amorphous 2:1:3 indium-gallium-zinc oxide, Zn atom (neighbours O at 1.98, 1.99 and 2.00 Å; H at 1.61 Å; nearest metal Zn at 2.71 Å; 1.61 Å from the defect) at interstitial H (charge -1; as H on metal; nearest metals Zn at 1.6 Å, In at 1.9 Å, In at 3.1 Å, In at 3.3 Å and Zn at 3.5 Å) by DFT (r2SCAN) (remark: not checked against measurements; a learned potential made the glass; usually not the lowest form at this charge; without the cell's charged background, about 0.2 eV higher per unit of positive charge; with the core hole its sign may differ) -> initial-state zinc 1s core-electron binding energy minus its mean value in the film without defects 0.45 eV, initial-state Zn 1s core-level binding energy shift relative to the same atom in the defect-free structure 0.40 eV
amorphous oxide of Ga and Zn in the atomic ratio 1:1, Zn atom (with a share of the trapped electrons; neighbours O at 1.87, 2.13 and 2.18 Å; nearest metal Ga at 2.48 Å; 1.41 Å from the defect) at an O vacancy (charge 0; the missing O was bonded to 1 Ga and 2 Zn; nearest metals Zn at 1.4 Å, Ga at 1.7 Å, Zn at 1.9 Å, Ga at 3.1 Å and Ga at 3.4 Å) by DFT (r2SCAN) (remark: not checked against measurements; a learned potential made the glass; with the core hole its sign may differ) -> initial-state zinc 1s core-electron binding energy minus its mean value in the film without defects 1.11 eV, initial-state Zn 1s core-level binding energy shift relative to the same atom in the defect-free structure 1.06 eV
amorphous oxide of In and Zn in the atomic ratio 1:5, Zn atom (bonded to 4 O; 2.74 Å from the defect) at interstitial H (charge -1; as a hydroxyl; nearest metals Zn at 2.4 Å, Zn at 2.4 Å, In at 2.6 Å, Zn at 2.7 Å and In at 2.9 Å) by DFT (r2SCAN) (remark: not checked against measurements; a learned potential made the glass; it may ionize in a larger cell; metals trap two of the electrons, and in HSE06 such forms are almost never as stable as charge +1; without the cell's charged background, about 0.2 eV higher per unit of positive charge; with the core hole its sign may differ) -> initial-state zinc 1s core-electron binding energy minus its mean value in the film without defects -0.27 eV, initial-state Zn 1s core-level binding energy shift relative to the same atom in the defect-free structure -0.19 eV
amorphous Ga-Zn oxide (Ga:Zn = 1:2), Zn atom (bonded to 4 O; 3.82 Å from the defect) at an O vacancy holding two H (charge +2; as one H on metal and a hydroxyl; the missing O was bonded to 1 Ga and 3 Zn; nearest metals Zn at 1.7 Å, Zn at 2.0 Å, Zn at 2.9 Å, Ga at 3.0 Å and Zn at 3.1 Å) by DFT (r2SCAN) (remark: not checked against measurements; a learned potential made the glass; includes a lasting rearrangement of the glass; without the cell's charged background, about 0.2 eV higher per unit of positive charge; with the core hole its sign may differ) -> initial-state zinc 1s core-electron binding energy minus its mean value in the film without defects -0.32 eV, initial-state Zn 1s core-level binding energy shift relative to the same atom in the defect-free structure 0.11 eV
amorphous 5:1:6 indium-gallium-zinc oxide, Zn atom (bonded to 5 O; 3.26 Å from the defect) at interstitial H (charge +1; as a hydroxyl; nearest metals In at 2.6 Å, In at 2.6 Å, Zn at 2.7 Å, Zn at 2.7 Å and In at 3.0 Å) by DFT (r2SCAN) (remark: not checked against measurements; a learned potential made the glass; without the cell's charged background, about 0.2 eV higher per unit of positive charge; with the core hole its sign may differ) -> initial-state zinc 1s core-electron binding energy minus its mean value in the film without defects -0.09 eV, initial-state Zn 1s core-level binding energy shift relative to the same atom in the defect-free structure -0.07 eV
amorphous InGaZnO4 of low density (5.53 g/cm³), Zn atom (bonded to 4 O; 3.26 Å from the defect) at an O vacancy (charge +2; the missing O was bonded to 1 In, 1 Ga and 2 Zn; nearest metals Zn at 1.5 Å, Ga at 2.3 Å, In at 2.4 Å, Ga at 3.2 Å and Zn at 3.3 Å) by DFT (r2SCAN) (remark: not checked against measurements; a learned potential made the glass; without the cell's charged background, about 0.2 eV higher per unit of positive charge; with the core hole its sign may differ) -> initial-state zinc 1s core-electron binding energy minus its mean value in the film without defects -0.46 eV, initial-state Zn 1s core-level binding energy shift relative to the same atom in the defect-free structure 0.04 eV
amorphous oxide of In and Zn in the atomic ratio 1:3, Zn atom (bonded to 4 O; 2.77 Å from the defect) at interstitial H (charge +1; as a hydroxyl; nearest metals Zn at 2.3 Å, Zn at 2.5 Å, Zn at 2.5 Å, Zn at 2.5 Å and In at 2.6 Å) by DFT (r2SCAN) (remark: not checked against measurements; a learned potential made the glass; without the cell's charged background, about 0.2 eV higher per unit of positive charge; with the core hole its sign may differ) -> initial-state zinc 1s core-electron binding energy minus its mean value in the film without defects -0.42 eV, initial-state Zn 1s core-level binding energy shift relative to the same atom in the defect-free structure 0.11 eV
amorphous 1:4:1 indium-gallium-zinc oxide, Zn atom (bonded to 4 O; 2.73 Å from the defect) at an O vacancy (charge +2; the missing O was bonded to 1 In, 2 Ga and 1 Zn; nearest metals In at 2.4 Å, Ga at 2.5 Å, Zn at 2.7 Å, Ga at 2.8 Å and Zn at 3.2 Å) by DFT (r2SCAN) (remark: not checked against measurements; a learned potential made the glass; includes a lasting rearrangement of the glass; without the cell's charged background, about 0.2 eV higher per unit of positive charge; with the core hole its sign may differ) -> initial-state zinc 1s core-electron binding energy minus its mean value in the film without defects -0.16 eV, initial-state Zn 1s core-level binding energy shift relative to the same atom in the defect-free structure 0.22 eV
amorphous 5:1:3 indium-gallium-zinc oxide, Zn atom (bonded to 4 O; 2.87 Å from the defect) at an O vacancy (charge 0; the missing O was bonded to 2 In and 2 Zn; nearest metals Zn at 1.5 Å, In at 1.9 Å, In at 2.0 Å, Zn at 2.9 Å and Zn at 3.5 Å) by DFT (r2SCAN) (remark: not checked against measurements; a learned potential made the glass; the structure isn't a minimum in HSE06; with the core hole its sign may differ) -> initial-state zinc 1s core-electron binding energy minus its mean value in the film without defects 0.23 eV, initial-state Zn 1s core-level binding energy shift relative to the same atom in the defect-free structure 0.06 eV
amorphous In-Zn oxide (In:Zn = 2:1), Zn atom (bonded to 4 O; 2.60 Å from the defect) at interstitial H (charge -1; as a hydroxyl; nearest metals Zn at 2.5 Å, Zn at 2.6 Å, Zn at 2.6 Å, In at 2.7 Å and In at 2.8 Å) by DFT (r2SCAN) (remark: not checked against measurements; a learned potential made the glass; it may ionize in a larger cell; metals trap two of the electrons, and in HSE06 such forms are almost never as stable as charge +1; without the cell's charged background, about 0.2 eV higher per unit of positive charge; with the core hole its sign may differ) -> initial-state zinc 1s core-electron binding energy minus its mean value in the film without defects 0.45 eV, initial-state Zn 1s core-level binding energy shift relative to the same atom in the defect-free structure 0.04 eV
amorphous 10:1:1 indium-gallium-zinc oxide, Zn atom (bonded to 5 O; 3.24 Å from the defect) at interstitial H (charge -1; as a hydroxyl; nearest metals Ga at 2.4 Å, In at 2.6 Å, In at 2.7 Å, In at 2.7 Å and In at 3.2 Å) by DFT (r2SCAN) (remark: not checked against measurements; a learned potential made the glass; metals trap two of the electrons, and in HSE06 such forms are almost never as stable as charge +1; includes a lasting rearrangement of the glass; without the cell's charged background, about 0.2 eV higher per unit of positive charge; with the core hole its sign may differ) -> initial-state zinc 1s core-electron binding energy minus its mean value in the film without defects 0.67 eV, initial-state Zn 1s core-level binding energy shift relative to the same atom in the defect-free structure 0.54 eV
amorphous oxide of Ga and Zn in the atomic ratio 5:1, Zn atom (bonded to 4 O and 1 H; to 5 O without the defect; 1.93 Å from the defect) at an O vacancy with one H 3.9 Å away (charge -1; as H on metal; the missing O was bonded to 2 Ga and 2 Zn; the metals nearest to the vacant site are Ga at 1.4 Å, Ga at 1.7 Å, Ga at 2.1 Å, Ga at 3.0 Å and Ga at 3.6 Å) by DFT (r2SCAN) (remark: not checked against measurements; a learned potential made the glass; metals trap two of the electrons; without the cell's charged background, about 0.2 eV higher per unit of positive charge; with the core hole its sign may differ) -> initial-state zinc 1s core-electron binding energy minus its mean value in the film without defects -0.12 eV, initial-state Zn 1s core-level binding energy shift relative to the same atom in the defect-free structure -0.08 eV